compound  space group  case  method  result
tetragonal Al2SiTe  I-42d  -  perturbation theory (r2SCAN)  AMSET input high-frequency relative permittivity 9.7
In4Bi3As  P-43m  (331) surface  r2SCAN+rVV10  surface energy 0.5 J/m2
MgZnTe2  P-4m2  -  strained cells' levels (r2SCAN, without spin-orbit coupling)  deformation potential Ξ of the conduction band 3.9 eV
monoclinic Ti2TaC  C2/m  -  the Boltzmann equation for a metal (on r2SCAN's electron-phonon coupling, with PBEsol's spin-orbit correction)  r2SCAN electron mean free path at 300 K, including any spin-orbit correction 3.4 nm; phonon-limited electrical resistivity at 300 K 44.96 μΩ-cm; electrical resistivity of a square nanowire 8 nm wide at 300 K (r2SCAN, with any SOC correction) 31.3 μΩ-cm; electron Drude lifetime τ_D at T = 300 K from r2SCAN, with spin–orbit correction if any 8.0 fs; maximum-to-minimum directional resistivity ratio from r2SCAN with any spin-orbit coupling correction 4.12; phonon-limited resistivity at 300 K along the most conductive direction (r2SCAN, with any spin-orbit correction) 24.43 μΩ-cm
tetragonal Pd3Al2  I4/mmm  -  r²SCAN  bulk modulus 169 GPa
orthorhombic Sc3Ir  Pnma  -  r²SCAN  atomic volume 21 Å3/atom
Hf2CuSi2  P4/mbm  (201) surface  r²SCAN  surface energy 1.7 J/m2
rhombohedral Ba4ZrO6  R-3c  -  r2SCAN0  ε_∞ 3.67; frequency of the lowest Γ-point optical mode 48 cm⁻¹; highest zone-centre vibrational frequency including the LO shift 596 cm⁻¹
orthorhombic Y3Ir3Al  Cmcm  -  r²SCAN  crystallographic density D_x 10.01 g/cm^3; E_compound − E_competing phases 3 meV atom⁻¹; energy of cohesion 6.29 eV atom⁻¹; density of states at the Fermi energy 0.53 per eV per atom
trigonal InSb2Se3  P-3m1  -  r2SCAN+rVV10  atomic volume 28 Å3/atom
hexagonal La4MnOS6 (11-20)  P63mc  -  r²SCAN  surface energy 0.8 J/m2
tetragonal Ag2CdGeTe4  I-4  temperature: 300, mass of: Cd, mass: 200.6  Boltzmann equation in the hybrid HSE06, with Cd's mass set to 200.6  average lattice thermal conductivity at 300 K from the Boltzmann transport equation (HSE06, mass of one element changed) 1.26 W m-1 K-1; largest eigenvalue of the κ_l tensor at 300 K (Peierls–Boltzmann equation, HSE06, mass of one species rescaled) 1.29 W m-1 K-1; lattice thermal conductivity along the least conductive direction at 300 K (BTE, HSE06, atomic mass of one element changed) 1.25 W m-1 K-1; ratio of maximum to minimum directional lattice thermal conductivity at 300 K from the Boltzmann transport equation with HSE06 and a modified atomic mass for one element 1.04; directionally averaged lattice thermal conductivity of the isotopically pure crystal at 300 K from the Boltzmann transport equation using HSE06, with an altered atomic mass for one element 1.27 W m-1 K-1; average phonon linewidth-to-frequency ratio at 300 K from the HSE06 Boltzmann transport equation with the mass of one element altered 4.60 %
rhombohedral LiGe3SbTe5  R3m  -  HSE06  computed direct band gap 1.08 eV
orthorhombic Cd4TeSe3  Pmm2  -  full matrix elements in PBEsol, on HSE06's bands  electron mobility calculated with full electron–phonon matrix elements 1100 cm² V⁻¹ s⁻¹
MgNi2O3  Immm  -  r²SCAN  net magnetic moment μ 0.0 μ_B/atom
orthorhombic molybdenum digermanide (100)  -  -  r2SCAN+rVV10  vacuum work function 4.9 eV
hexagonal Zr5Si3B (10-10)  P63/mcm  -  r²SCAN  surface energy 1.8 J/m2
hexagonal Hf6CoSb2  P-62m  -  r²SCAN  enthalpy of formation -0.5 eV atom⁻¹
ScInS3  Cmc21  -  r2SCAN+rVV10  phononic thermal conductivity κ_ph parallel to the crystallographic a axis at 300 K from the BTE at the r2SCAN level 8.28 W m-1 K-1; component of the lattice thermal conductivity tensor along b at 300 K (DFT-r2SCAN, BTE) 1.39 W m-1 K-1; κ_L along c at 300 K (r2SCAN-BTE) 5.89 W m-1 K-1; phonon mean free path at 50% cumulative lattice thermal conductivity at 300 K (BTE, r2SCAN) 61.2 nm; r2SCAN-BTE orientationally averaged lattice thermal conductivity at 300 K in the isotopically pure limit 5.20 W m-1 K-1; four-phonon contribution to the total scattering rate of heat-carrying phonons at 300 K (BTE, r2SCAN) 11.1 %
monoclinic Er3Co2Ge4  C2/m  -  r²SCAN  spectral bandwidth of optical hyperbolicity 0.00 eV; chroma C* 2; L* 73; color coordinate a* 1; b* 1; lowest plasma energy E_p over electric-field directions 1.73 eV
orthorhombic SrCaMgAs2  Cmc21  -  DD-r2SCANH with spin-orbit coupling  minimum direct energy gap less the fundamental gap with the dielectric-dependent hybrid DD-r²SCANH 0.30 eV
cubic SnV2O7  Pa-3  -  HSE06  enthalpy of formation -2.2 eV atom⁻¹
monoclinic Ge5SbTe7  Cm  -  r2SCAN+rVV10, with independent particles  film k at 248 nm 2.37; film RI at 248 nm 0.91
CaGd4ON4  I4/m  -  r²SCAN  bulk modulus 147 GPa